1. GeI₃Tl (space group R3̄): mTASK mean electron mass 0.60 m_e
2. AsGa₂InP₂ (space group I4̄m2): vdW-DF3-opt2 mean electron mass 0.05 m_e
3. MgO₆SrTi₂ (space group Fm3̄m): DFT-PBEsol mean electron mass 0.55 m_e
4. Rb2K2Ag2AsP (space group Pm): r2SCAN+rVV10 mean electron mass 0.39 m_e
5. BeCd₂SeTe₃Zn (space group Amm2): PBEsol+U mean electron mass 0.11 m_e
6. CGaNZr (space group R3m): r2SCAN+rVV10 mean electron mass 0.45 m_e
7. Cs2HfBr2I4 (space group C2/m): AM05 (remark: doubtful) mean electron mass 1.24 m_e
8. BiLaNa₂Se₄ (space group P2/m): r2SCAN+D4 (remark: doubtful) mean electron mass 0.33 m_e
9. Li5BiF8 (space group C2/m): DFT-r2SCAN (remark: doubtful) mean electron mass 1.29 m_e
10. LuN₃Y₂ (space group Imm2): MVS (remark: doubtful) mean electron mass 1.23 m_e
11. BeAg2SnS4 (space group I-4): DFT-PBEsol mean electron mass 0.16 m_e
12. BaCu₂Se₂SiTe₂ (space group C2): HSE12s mean electron mass 0.46 m_e
13. Ba2O8I3Br (space group C2): DFT-PBEsol mean electron mass 0.78 m_e
14. BrIO₄Pb₂Sb₂ (space group Pm): r2SCAN+rVV10 mean electron mass 0.85 m_e
15. AsBa₂PZn (space group Ima2): DFT-PBEsol mean electron mass 0.39 m_e
16. GaPt₂SbZr₂ (space group I4̄2d): TM (remark: doubtful) mean electron mass 0.91 m_e
17. GaGeNaO₄ (space group I4̄): DFT (LDA) mean electron mass 0.39 m_e
18. Ca2PdPtH8 (space group C2/m): MN15-L mean electron mass 0.31 m_e
19. Br₂ClK (space group R3̄m): DFT (LDA) mean electron mass 0.88 m_e
20. InGa5As6 (space group P31m): SCAN+rVV10 mean electron mass 0.04 m_e
21. BeSb₂Si (space group I4̄2d): MS-B86bl mean electron mass 0.31 m_e
22. CaLa₂O₆Si (space group R3̄): DFT-PBEsol (remark: doubtful) mean electron mass 3.11 m_e
23. CdMgO₂ (space group Pmmn): DFT-r2SCAN mean electron mass 0.25 m_e
24. CsS₂Sc (space group P6₃/mmc): DFT-r2SCAN mean electron mass 0.57 m_e
25. F₆He₂MgTi (space group Fm3̄m): r2SCAN+D3(BJ) (remark: doubtful) mean electron mass 6.18 m_e
26. Ga₄InP₄Sb (space group R3m): DFT-HSE06 mean electron mass 0.16 m_e
27. PbB2ZrO6 (space group R-3): DFT-PBEsol (remark: doubtful) mean electron mass 0.78 m_e
28. AsB₄PSb₂ (space group Pmm2): HLE17 mean electron mass 0.38 m_e
29. Ag₄Li₄SSe₃ (space group Cm): DFT-PBEsol mean electron mass 0.18 m_e
30. BaHf₃Se₈Sr (space group Cm): DFT-r2SCAN (remark: doubtful) mean electron mass 0.61 m_e
31. Cd3SbBr3 (space group Pm): PBEsol+D3(BJ) mean electron mass 0.14 m_e
32. ILaO₄Sb₂ (space group P4/mmm): DFT-HSE06 mean electron mass 0.22 m_e